Calculated properties

| Crystal | Space group | Method | net spin moment [μB/atom] |
|---|---|---|---|
| ZnGa2HfS6 | P-3m1 | r²SCAN+rVV10 | 0.00 |
| ScC3Bi4 | P3m1 | r²SCAN+rVV10 | 0.00 |
| Cs2K2LiInSn3 | Cc | r²SCAN | 0.00 |
| MnFe2IrO6 | Ibca | r²SCAN+U | 0.40 |